Calculated properties

- orthorhombic hafnium disilicide (Cmcm, #63), off-center substitutional O at the Si site, Si 4c site with nearest-neighbor Si at 2.39 Å: DFT-r2SCAN (remark: not checked against measurements) formation energy relative to that of O's most stable site (extreme Si-rich limit, where a native defect costs no energy) 0.57 eV
- SiI3-elimination step cyclo[C(CH2CH3)(SiI3)CHCHCHCH]* → (EtCp)* + SiI3* on a Ni/Si-terminated NiSi(010) slab (cell axes ordered b < a < c): harmonic transition-state theory on optB88-vdW//rev-vdW-DF2 (remark: the same calculation in rev-vdW-DF2 missed its lab check on barriers; the surface itself rearranges) log10 of the forward rate constant in s⁻¹ (200 °C) 8.0, log10 of the forward rate constant in s⁻¹ (300 °C) 9.2, log10 of the forward rate constant in s⁻¹ (400 °C) 10.0, log10 of the reaction probability per collision from the gas (300 °C) 0.0
- (101) surface of α-cristobalite SiO2 with 4.9 fluorine atoms per square nanometer, etch step (*O)SiF3 + CF3(g) → *O• + SiF3(CF3)(g) (CF3• breaking the last Si-O back bond, from the Si side; once the site has reacted with 2 HF), periodic slab with a lateral area of 1.63 nm²: r²SCAN+rVV10 (remark: this method missed its lab check on barriers; a lower path may exist; semilocal DFT tends to lower or remove radicals' barriers) activation barrier (from the adsorbed state) 2.54 eV, transition-state energy (relative to the separated reactants) 2.36 eV, reverse barrier (from the adsorbed products) 0.15 eV, overall barrier (largest rise from any state to a later one, desorption included) 2.82 eV
- SiH2I2 adsorbed on Si-terminated CoSi2(111) precovered with 1.3 iPr-amd per nm², 1.49 nm² cell, iPr-amd: N,N'-diisopropylacetamidinate: rev-vdW-DF2 longest I-Si bond length within the adsorbate 2.48 Å, Si-H bond length within the adsorbate 1.49 Å
- 4H-SiC (P63mc), Cl on C's site next to Si on C's site, 4H polytype, charge +2, spin 1/2, on the hexagonal site of C and the quasi-cubic site of C, about Cs symmetry, nucleus: C with 4 Si at 1.84 to 1.88 Å, 1.84 Å from the atom with the most spin, mean of 2 alike: r²SCAN on HSE06 geometries net spin on the atom (in its Voronoi cell) 0.025 electrons
- bilayer of GaSe-type GaInS2 (S-In-Ga-S from the bottom) on HfSe2 midway between AbC AccA and AbC BaaB stacking, stacking listed bottom to top, anions in uppercase, layers strained to a common in-plane lattice constant: DFT (LDA) (remark: not checked against measurements) energy relative to AbC AccA stacking 23.40 meV per unit cell, interlayer spacing between the facing atomic planes 3.026 Å, electrostatic potential step (vacuum above minus below) 354.0 mV
- silicon (100) surface (2×1) whose dimers each carry one hydrogen atom and one OH group, with all the groups on the same side of the row, Cl atom (in a molecule with no bond to the surface; bonded to 3 F) of intact adsorbed ClF3, surface coverage 0.85 nm⁻²: r²SCAN ΔSCF on r²SCAN+rVV10 geometries (remark: not checked against measurements; the surface is metastable, as it has a lower form; at best metastable, as a reacted form is lower; less sure, as electrons probably drifted into a level that the hole pulls down; a charge-transfer final state, so the main line may lie higher; functionals disagree widely) core-level Cl 2p3/2 binding-energy shift (relative to Cl bonded to 3 F in gaseous ClF3) -5.62 eV, final-state (screening) part of the Cl 2p3/2 shift (relative to Cl bonded to 3 F in gaseous ClF3) -4.45 eV
- cubic diamond (carbon), substitutional Be dopant adjacent to a substitutional Be dopant (Be_C–Be_C), charge +1, spin 1/2, about Cs symmetry, nucleus: C with 3 C at 1.51 to 1.52 Å and 1 Be at 1.80 Å, with the most spin: DD-PBE0 on HSE06 geometries isotropic ¹³C hyperfine coupling a 82.3 MHz, axial ¹³C hyperfine coupling b (A∥ = a + 2b) 34.9 MHz, net spin on the atom (in its Voronoi cell) 0.289 electrons
- β-silicon nitride, Pd on the Si site (Pd_Si), charge 0, spin 1, about C1 symmetry, nucleus: N with 2 Si at 1.69 Å and 1 Pd at 1.95 Å, 1.95 Å from the atom with the most spin: r²SCAN on HSE06 geometries (remark: the ground state is unsure) net spin on the atom (in its Voronoi cell) 0.178 electrons
- MoN (Pnma), He migration by the interstitial mechanism, at the highest saddle for diffusion in three dimensions, He next to 2 N and 2 Mo: DFT-r2SCAN shortest He-N distance 1.77 Å, shortest He-Mo distance 1.77 Å, distance of He from the nearest ideal Mo site 1.43 Å, length of He's hop 2.20 Å
- gaseous Si(OCH3)3(OCHO): ωB97X-D3(BJ) dipole moment 1.63 D
- the gas-phase ligand exchange NbHF4 + SiH4 → NbH2F3 + SiH3F: transition-state theory with Eckart tunneling on PBE0-D3(BJ)//ωB97X-D3(BJ) (remark: not checked against measurements) log10 of the rate constant in cm³ molecule⁻¹ s⁻¹ (100 °C, high-pressure limit) -23.6, log10 of the rate constant in cm³ molecule⁻¹ s⁻¹ (200 °C, high-pressure limit) -21.4, log10 of the rate constant in cm³ molecule⁻¹ s⁻¹ (300 °C, high-pressure limit) -20.0, log10 of the rate constant in cm³ molecule⁻¹ s⁻¹ (400 °C, high-pressure limit) -18.9